LAK gives O4 Ti1 W1 (No. 65) (ε_biax = +3% in the (010) plane) an electronic DOS in a window of about ±0.2 eV centered on the Fermi energy of 0.705 states/eV per atom. DFT-PBE gives La1 Ru3 Sb1 Si1 (No. 187) (uniaxially strained by +0.8% along [1-100]) an electronic DOS in a window of about ±0.2 eV centered on the Fermi energy of 0.844 states/eV per atom. PBE+D3(BJ) gives VReS3Te (P3m1) an electronic DOS in a window of about ±0.2 eV centered on the Fermi energy of 0.717 states/eV per atom, a spin polarisation near the Fermi level of -28.10 % and a largest atomic spin magnetic moment of 0.585 μ_B. DFT (LDA) gives CuPt-ordered GaAs0.5Sb0.5 (remark: doubtful) an electronic DOS in a window of about ±0.2 eV centered on the Fermi energy of 0.030 states/eV per atom. r2SCAN+rVV10 gives C1 Cu3 Se1 (No. 47) an electronic DOS in a window of about ±0.2 eV centered on the Fermi energy of 0.742 states/eV per atom. DFT-PBE gives cubic ScN (under +3.38% shear between [110] and [001]) an electronic DOS in a window of about ±0.2 eV centered on the Fermi energy of 0.025 states/eV per atom. WC gives NaCl-type NbC (with the lattice vectors of NbN) an electronic DOS in a window of about ±0.2 eV centered on the Fermi energy of 0.353 states/eV per atom and a mean magnitude of the group velocity on the Fermi surface of 8.326 10⁵ m/s. AM05 gives Co2Pt3PdSi3 (Amm2) an electronic DOS in a window of about ±0.2 eV centered on the Fermi energy of 0.737 states/eV per atom, a spin polarisation near the Fermi level of -72.81 % and a largest atomic spin magnetic moment of 1.077 μ_B.